G₀W₀@r²SCAN, before the exciton run on ordered Cs0.75Li0.25Cl (Amm2, #38) finished: computed band gap by G0W0, before the exciton = 7.98 eV
G₀W₀@r²SCAN, before the exciton run on BaAlH5 (Pna21, #33) finished: computed band gap by G0W0, before the exciton = 4.72 eV
G₀W₀@r²SCAN, before the exciton run on Sr12(O2)13 (P-1, #2) finished: computed band gap by G0W0, before the exciton = 3.32 eV
G₀W₀@r²SCAN, before the exciton run on RbCdBr3 (P63/mmc, #194) finished: computed band gap by G0W0, before the exciton = 5.08 eV